Calculated properties

1. Zr5Sn3O (P63/mcm): r2SCAN density 7.74 g/cm3, ΔE vs. competing phases 13 meV atom⁻¹, atomisation energy per atom 5.71 eV per atom, DOS(E$_{F}$) 0.55 per eV per atom
2. Re1 Tc1 V2 (No. 225), spin-orbit: if heavy: the bands' velocities (r2SCAN, with PBEsol's spin-orbit correction) r²SCAN intraband plasma frequency with spin-orbit coupling correction, if any 4.39 eV
3. La4Se4I (I4/m): r2SCAN compression modulus 49 GPa
4. T′-La$_{2}$CuO$_{4}$: r2SCAN+U compression modulus 139 GPa [measured: La2CuO4 (orthorhombic, Cmce): bulk modulus = 150 GPa (powder, energy-dispersive synchrotron X-ray diffraction)]
5. Co2 Cu3 O6 Rh1 (No. 12): r2SCAN+U density 6.71 g/cm3, ΔE vs. competing phases 11 meV atom⁻¹
6. O6 Sn1 Ti1 Tl4 (No. 31): r2SCAN+U density 7.25 g/cm3
7. Zr2As3Se (P4mm): r2SCAN total magnetic moment per atom 0.00 μB per atom
8. Ba1 Ca1 In1 O6 Sb1 (No. 4): HSE06 formation enthalpy -2.17 eV per atom
9. Ta2MoTc2 (Cmmm): r2SCAN total magnetic moment per atom 0.00 μB per atom
10. MnTiGeO5 (Pnma): HSE06, on the structure from r2SCAN+U high-frequency dielectric constant ε$_{∞}$ 3.83
11. ilmenite-type NiTiO$_{3}$: Boltzmann equation in r2SCAN+U relative contribution of phonon coherences to the lattice thermal conductivity at 300 K (BTE, r2SCAN+U) 4.00 %, mean relative phonon linewidth at 300 K (BTE, r2SCAN+U) 2.00 %
12. AgAlP2S6 (P2/c): HSE06+D3 computed band gap 3.05 eV